Formula & Symmetry & Case & Functional & Result \\
\hline
PtSnVS$_6$ & Cm & - & PBEsol+DMFT & largest lasting magnetic moment of any d shell in the paramagnetic regime 1.132 μ_B; highest instantaneous on-site magnetic moment of the d electrons 1.937 μ_B; mass enhancement m*/m 2.025 \\
Mn$_2$Mg$_2$S$_3$Te & R3m & - & PBEsol+DMFT & largest lasting magnetic moment of any d shell in the paramagnetic regime 4.812 μ_B; highest instantaneous on-site magnetic moment of the d electrons 4.832 μ_B \\
Ni$_2$Pd & P-3m1 & +1.5% biaxial strain in the (0001) plane, other dimensions held & PBEsol+DMFT & largest lasting magnetic moment of any d shell in the paramagnetic regime 0.535 μ_B; highest instantaneous on-site magnetic moment of the d electrons 1.055 μ_B; mass enhancement m*/m 3.038 \\
Cd$_2$CuIr$_4$Mn & P4/mmm & - & PBEsol+DMFT & largest lasting magnetic moment of any d shell in the paramagnetic regime 3.359 μ_B; highest instantaneous on-site magnetic moment of the d electrons 3.564 μ_B \\
Nb2WReSe8 & Pmm2 & - & PBEsol+DMFT & largest lasting magnetic moment of any d shell in the paramagnetic regime 0.243 μ_B; highest instantaneous on-site magnetic moment of the d electrons 1.713 μ_B; mass enhancement m*/m 1.112 \\
CrTe$_5$ & Cmmm & - & PBEsol+DMFT & largest lasting magnetic moment of any d shell in the paramagnetic regime 3.906 μ_B; highest instantaneous on-site magnetic moment of the d electrons 4.043 μ_B \\
TiCo6Al5 & Cmmm & - & PBEsol+DMFT & largest lasting magnetic moment of any d shell in the paramagnetic regime 0.199 μ_B; highest instantaneous on-site magnetic moment of the d electrons 1.580 μ_B; mass enhancement m*/m 1.438 \\
Ti2VTe4 & P-1 & +0.8% biaxial strain in the (001) plane & PBEsol+DMFT & largest lasting magnetic moment of any d shell in the paramagnetic regime 2.523 μ_B; highest instantaneous on-site magnetic moment of the d electrons 2.859 μ_B \\
Cu$_3$BaO$_4$ & Cmmm & -2.25% uniaxial strain along [100] & PBEsol+DMFT & largest lasting magnetic moment of any d shell in the paramagnetic regime 0.442 μ_B; highest instantaneous on-site magnetic moment of the d electrons 0.903 μ_B; mass enhancement m*/m 3.017 \\
MnCrHf$_2$ & Fm-3m & -2% uniaxial strain along [111] & PBEsol+DMFT & largest lasting magnetic moment of any d shell in the paramagnetic regime 1.803 μ_B; highest instantaneous on-site magnetic moment of the d electrons 2.544 μ_B; mass enhancement m*/m 2.589 \\
Sn$_2$Co & I4/mcm & +2% uniaxial strain along [100] & PBEsol+DMFT & largest lasting magnetic moment of any d shell in the paramagnetic regime 0.189 μ_B; highest instantaneous on-site magnetic moment of the d electrons 1.401 μ_B; mass enhancement m*/m 1.373 \\
NbAu & P4/mmm & -1% biaxial strain in the (001) plane & PBEsol+DMFT & largest lasting magnetic moment of any d shell in the paramagnetic regime 0.144 μ_B; highest instantaneous on-site magnetic moment of the d electrons 1.759 μ_B; mass enhancement m*/m 1.127 \\
Mo$_2$WSe$_2$Te$_4$ & P-6m2 & - & PBEsol+DMFT & largest lasting magnetic moment of any d shell in the paramagnetic regime 0.050 μ_B; highest instantaneous on-site magnetic moment of the d electrons 1.774 μ_B \\
V2Sn & I4/mmm & - & PBEsol+DMFT & largest lasting magnetic moment of any d shell in the paramagnetic regime 0.256 μ_B; highest instantaneous on-site magnetic moment of the d electrons 1.929 μ_B; mass enhancement m*/m 1.351 \\
CaMnPH & P63mc & on the lattice of CaZnPH & PBEsol+DMFT & largest lasting magnetic moment of any d shell in the paramagnetic regime 3.637 μ_B; highest instantaneous on-site magnetic moment of the d electrons 3.769 μ_B \\
Hg2CuTi-type CoMn$_2$Ge & - & +2.4% uniaxial strain along [110] & PBEsol+DMFT & largest lasting magnetic moment of any d shell in the paramagnetic regime 2.800 μ_B; highest instantaneous on-site magnetic moment of the d electrons 3.119 μ_B \\
ZnMn & P4/mmm & - & PBEsol+DMFT & largest lasting magnetic moment of any d shell in the paramagnetic regime 3.247 μ_B; highest instantaneous on-site magnetic moment of the d electrons 3.433 μ_B \\
Rh$_3$IrCaSr & R3m & +3% biaxial strain in the (11-20) plane, other dimensions held & PBEsol+DMFT & largest lasting magnetic moment of any d shell in the paramagnetic regime 0.151 μ_B; highest instantaneous on-site magnetic moment of the d electrons 1.190 μ_B; mass enhancement m*/m 1.190 \\
Fe3PtPdNi7 & Pmmm & - & PBEsol+DMFT & largest lasting magnetic moment of any d shell in the paramagnetic regime 2.685 μ_B; highest instantaneous on-site magnetic moment of the d electrons 2.862 μ_B \\
Ni$_2$MnAs & P4/mmm & -0.8% biaxial strain in the (001) plane & PBEsol+DMFT & largest lasting magnetic moment of any d shell in the paramagnetic regime 2.833 μ_B; highest instantaneous on-site magnetic moment of the d electrons 3.155 μ_B \\
GaCoFe & P6$_3$/mmc & - & PBEsol+DMFT & largest lasting magnetic moment of any d shell in the paramagnetic regime 2.056 μ_B; highest instantaneous on-site magnetic moment of the d electrons 2.443 μ_B \\
VTe$_2$ & P6$_3$mc & at 1 GPa & PBEsol+DMFT & largest lasting magnetic moment of any d shell in the paramagnetic regime 0.876 μ_B; highest instantaneous on-site magnetic moment of the d electrons 2.101 μ_B; mass enhancement m*/m 1.813 \\
Cu$_3$NiCo$_4$ & R-3m & at 7.5 GPa & PBEsol+DMFT & largest lasting magnetic moment of any d shell in the paramagnetic regime 0.852 μ_B; highest instantaneous on-site magnetic moment of the d electrons 1.598 μ_B; mass enhancement m*/m 2.279 \\
AgNiCo$_3$Nb & R3m & - & PBEsol+DMFT & largest lasting magnetic moment of any d shell in the paramagnetic regime 0.534 μ_B; highest instantaneous on-site magnetic moment of the d electrons 1.772 μ_B; mass enhancement m*/m 1.873 \\
RuB & Immm & - & PBEsol+DMFT & largest lasting magnetic moment of any d shell in the paramagnetic regime 0.056 μ_B; highest instantaneous on-site magnetic moment of the d electrons 1.511 μ_B; mass enhancement m*/m 1.140 \\
Co$_3$Mn & P4/mmm & - & PBEsol+DMFT & largest lasting magnetic moment of any d shell in the paramagnetic regime 3.089 μ_B; highest instantaneous on-site magnetic moment of the d electrons 3.362 μ_B \\
MnFeZrGe₂ & I4̄m2 & at 3 GPa & PBEsol+DMFT & largest lasting magnetic moment of any d shell in the paramagnetic regime 2.531 μ_B; highest instantaneous on-site magnetic moment of the d electrons 2.921 μ_B \\
Al$_4$AgCoRu$_3$ & Fmm2 & +2.4% biaxial strain in the (001) plane & PBEsol+DMFT & largest lasting magnetic moment of any d shell in the paramagnetic regime 1.471 μ_B; highest instantaneous on-site magnetic moment of the d electrons 1.809 μ_B; mass enhancement m*/m 2.305 \\
Al$_4$Ni$_3$Co$_2$ & Pmmm & - & PBEsol+DMFT & largest lasting magnetic moment of any d shell in the paramagnetic regime 1.487 μ_B; highest instantaneous on-site magnetic moment of the d electrons 1.811 μ_B; mass enhancement m*/m 4.743 \\
In$_2$Au$_3$Pd$_3$ & Pmmm & -1% uniaxial strain along [001] & PBEsol+DMFT & largest lasting magnetic moment of any d shell in the paramagnetic regime 0.016 μ_B; highest instantaneous on-site magnetic moment of the d electrons 0.667 μ_B; mass enhancement m*/m 1.017 \\
orthorhombic Cr$_2$B & - & - & PBEsol+DMFT & largest lasting magnetic moment of any d shell in the paramagnetic regime 0.214 μ_B; highest instantaneous on-site magnetic moment of the d electrons 1.916 μ_B; mass enhancement m*/m 1.250 \\
Ni3AuCu2 & P6/mmm & - & PBEsol+DMFT & largest lasting magnetic moment of any d shell in the paramagnetic regime 0.321 μ_B; highest instantaneous on-site magnetic moment of the d electrons 1.013 μ_B; mass enhancement m*/m 2.100 \\